Computed values

Y<sub>2</sub>RhZn<sub>2</sub> (C2/c) | r²SCAN | worst-axis resistivity scaling figure of merit ρ<sub>0</sub> × λ 29.5 ×10⁻¹⁶ Ω m²
YNi<sub>2</sub>Cu<sub>10</sub> (Fmmm) | r²SCAN | worst-axis resistivity scaling figure of merit ρ<sub>0</sub> × λ 13.7 ×10⁻¹⁶ Ω m²